Simulation summary

Calculations on the band of the Si-O stretch of OH bonded to Si (mixed with the bend of OH bonded to Si; motion of the slab's own bonds; 2 modes per cell) at the reacting site before the step Mo(CO)6 → Mo(CO)5* + CO on α-cristobalite SiO2(101) with 4.9 single silanols per nm² (1.6 nm² cell) with r2SCAN+rVV10 (remark: such values missed their lab check in r2SCAN+rVV10) yield a harmonic wave number of the lowest-energy mode in the band of 891 cm⁻¹, a maximum harmonic wavenumber among the band's modes of 916 cm⁻¹, a harmonic vibrational wavenumber for light polarised along the surface normal of 915 cm⁻¹ and a ν̃_harm for in-plane polarised light of 902 cm⁻¹.